Computed values

At the r²SCAN level, orthorhombic Ba2Pd5Cu5 (No. 47) shows a Bader volume averaged over Ba sites of 23.3 Å^3, a Bader volume averaged over Pd sites of 18.7 Å^3 and a Bader volume averaged over Cu sites of 14.9 Å^3.
According to r²SCAN, orthorhombic V2CuGa (No. 47) has a 3d-projected local density of states at the Fermi level per eV per vanadium atom of 0.69, a 3d-projected local density of states at the Fermi level per eV per copper atom of 0.14, a 4s-projected local density of states at the Fermi level per eV per gallium atom of 0.020 and a 4p-projected local density of states at the Fermi level per eV per gallium atom of 0.15.